- amorphous In-Zn-O with In:Zn = 5:1, O atom (bonded to 4 In at 2.08 to 2.24 Å), quenched structure 3, no defects: HSE06 on r2SCAN geometries (remark: such values missed their lab check; a learned potential made the glass) oxygen-17 quadrupolar coupling C_Q 1.14 MHz
- theta-Al2O3 in C2/m, vacancy of O, on the O site with 3 Al neighbours at a mean 1.79 Å, net spin 1 μB at charge +1 and 0 μB at charge 0, in a metastable form at charge +1: HISS (remark: one charge is never the lowest (negative U); such barriers missed their lab check, and real ones can be far lower) classical activation energy for electron capture at charge +1, from the CC diagram 1.13 eV, Marcus activation energy for electron capture by the defect in charge state +1 1.11 eV, classical hole trapping barrier from configuration-coordinate potential energy curves, defect charge 0 before capture 0.60 eV, Marcus hole-capture barrier, q = 0 0.50 eV
- cubic cobalt in Fm-3m, (331) surface, unreconstructed (111) vicinal: r2SCAN+rVV10 on rescaled PBEsol geometries (remark: not checked against measurements) workfunction 4.64 eV [measured: Co (fcc, Fm-3m): work function 5 eV]
- the reaction SiH3SiH2* → SiH3* + SiH2* on Si-terminated Mo3Si(110) precovered with 5.9 O per nm², 1.35 nm² cell: harmonic transition-state theory on optB88-vdW//rev-vdW-DF2 (remark: the same calculation in rev-vdW-DF2 missed its lab check on clean surfaces' barriers; the layer rearranges into a higher form than its reference, and a lower one may exist; an adsorbate has partly split) log10 k_fwd (s⁻¹) at 200 °C 8.9, log10 k_fwd (s⁻¹) at 300 °C 9.6, log10 k_fwd (s⁻¹) at 400 °C 10.1